DFT results

- As$_2$TeSe$_2$ in R3m: r2SCAN+rVV10 volumetric mass density 5.84 g/cc, energy above the convex hull of competing phases 21 meV/atom, E$_{coh}$ 2.88 eV per atom
- VSbO5 in C2/c: r2SCAN+U volumetric mass density 4.36 g/cc, energy above the convex hull of competing phases -34 meV/atom